- Ni5AuSn6 (R-3), -0.75% biaxial strain in the (0001) plane: r2SCAN V/N 17.7 Å³ per atom
- ZrSi2C3 (Imm2), -1.2% biaxial strain in the (100) plane: PET-MAD-S 1.6 (machine-learned potential) V/N 11.9 Å³ per atom
- SrAu2O2 (I41/amd): r2SCAN+D4 V/N 17.3 Å³ per atom
- GaB2P2Sb (P3m1): PBEsol+D3(BJ) V/N 16.2 Å³ per atom
- SrCuIrGe2 (I-4m2): r2SCAN V/N 18.9 Å³ per atom
- Hf2TiSe3S3 (P1), at 1.5 GPa: r2SCAN+D3(BJ) V/N 21.9 Å³ per atom
- Sn3GeS2Se6 (P3m1), +0.8% biaxial strain in the (0001) plane: MACE-MPA-0+D3(BJ) (machine-learned potential) V/N 24.2 Å³ per atom
- MgCdSe2 (P4/mmm): HSEsol V/N 21.3 Å³ per atom